DFT results

Crystal; Space group; Functional; Result
Pb3ZrTi2O12; P2/c; r²SCAN+rVV10; formation enthalpy -2.26 eV atom⁻¹
TaRh2; Pnma; r²SCAN; "rigidity modulus 69 GPa; modulus of elasticity 191 GPa"